Simulation summary

## LaTaNbRu3 [I4/mmm]
HSE03 results
remark: doubtful: the cell and its end members may not have kept one structure
energy of mixing from LaNb2Ru3 and LaTa2Ru3 in the P4/mmm structure: 0.265 meV/atom